Calculated properties

Task: estimate the MACE-MPA-0 (machine-learned potential) result for AuGaS2 in P3m1.
Answer: elastic stiffness constant C44 11.87 GPa, Poisson's ratio ν_H in the Hill approximation 0.412, polycrystalline longitudinal sound velocity 3.467 km/s, shear sound speed (polycrystalline) 1.339 km/s and Debye temperature from elastic constants 160.1 K

Q: What does DFT-PBEsol give for TaRuZn2 in Fm-3m (remark: doubtful: the cell is unstable against strain in DFT)?
A: The elastic stiffness constant C11 is 174.2 GPa, the elastic stiffness constant C12 is 220.4 GPa and the elastic stiffness constant C44 is 150.4 GPa.